First-principles data

[HSE] baddeleyite-type HfO2, B interstitial (B_i), μ_tot(q = 0) = 1 μB, μ_tot(q = -1) = 0 μB (remark: one charge is never the lowest (negative U)): trap level Et − Ev (0/1-) = 4.75 eV, trap depth Ec − Et (0/1-) = 0.97 eV
[HSE] 4H-SiC, substitutional K impurity at the C site (K_C), lattice site of multiplicity 2 and Wyckoff letter b, bonded to 4 Si, bond lengths averaging 1.88 Å (remark: a lower state may be missing; an unsure finite-size correction; the host's gap may be too narrow): trap level Et − Ev (5+/4+) = 0.54 eV, trap depth Ec − Et (5+/4+) = 2.59 eV
[r2SCAN with HSE06 band edges] monoclinic ZrO2 [P21/c], Au on Zr's site (remark: spin-orbit coupling matters here, and is left out; less sure for a partly filled d or f shell; the host's gap may be too narrow): trap level Et − Ev (1+/1-) = 1.50 eV, trap depth Ec − Et (1+/1-) = 3.71 eV
[HSE] diamond cubic Si [Fd-3m], Mg interstitial (Mg_i), μ_tot(q = +1) = 1 μB, μ_tot(q = 0) = 0 μB (remark: depends on the cell's size): trap level Et − Ev (1+/0) = 1.10 eV, trap depth Ec − Et (1+/0) = 0.04 eV [experiment: Si (Fd-3m): defect level below the conduction band 0.1075 eV (for Mg, donor, interstitial Mg(0))]
[DD-RSH-CAM] 3R-MoS2, Ru interstitial (Ru_i) (remark: a lower state may be missing; less sure for a partly filled d or f shell; a charge may not be stable; this method missed its lab check): trap level Et − Ev (1-/2-) = 1.18 eV, trap depth Ec − Et (1-/2-) = 0.20 eV
[G0W0@r2SCAN + r2SCAN relaxation energies] HfZrO4 [Cmmm], substitutional Pb impurity at the Zr site (Pb_Zr) (remark: spin-orbit coupling matters here, and is left out; the host's gap may be too narrow; not converged with the cell's size; not checked against measurements): trap level Et − Ev (0/2-) = 2.95 eV
[HSE] β-Ga2O3, Ga self-interstitial (Ga_i), lowest-energy configuration for each charge state (remark: not checked against measurements): trap level Et − Ev (3+/1+) = 3.57 eV, pressure coefficient of ε(+3/+1) − EV = 9 meV/GPa, d[EC − ε(+3/+1)]/dP = 38 meV/GPa